DFT results

DFT (r2SCAN) predicts that hexagonal Ti4ZnC2Sb (P-6m2) has an imaginary part of the interband dielectric function at 0.5 eV of 97, an imaginary part of the interband dielectric function at 0.75 eV of 68, an imaginary part of the interband dielectric function at 1 eV of 36, an imaginary part of the interband dielectric function at 1.25 eV of 28, an imaginary part of the interband dielectric function at 1.5 eV of 22 and an imaginary part of the interband dielectric function at 2 eV of 14. DFT (r2SCAN) predicts that tetragonal UAsSe (P4/nmm) has a Vzz(As) of -28.2 ×10²¹ V/m², an electric field gradient asymmetry η at the arsenic nucleus of 0.00, an unsigned quadrupole coupling constant (QCC) of As of 212 MHz, a highest-frequency As NQR line of 106 MHz, a Vzz(Se) of -2.82 ×10²¹ V/m² and an electric field gradient asymmetry η at the selenium nucleus of 0.00. DFT (r2SCAN) gives tetragonal Zr5GeSb2 (I4/mcm) an imaginary part of the interband dielectric function at 0.5 eV of 61, an imaginary part of the interband dielectric function at 0.75 eV of 46, an imaginary part of the interband dielectric function at 1 eV of 35, an imaginary part of the interband dielectric function at 1.25 eV of 28, an imaginary part of the interband dielectric function at 1.5 eV of 19 and an imaginary part of the interband dielectric function at 2 eV of 16. DFT (r2SCAN) gives Sc4MgZn5 (P4/mmm) a volume-normalised absorption cross-section of a small spherical particle in water over 400–700 nm of 18 μm²/μm³ and a volume-normalised absorption cross-section of a small spherical particle in water over 700–1350 nm of 5.7 μm²/μm³.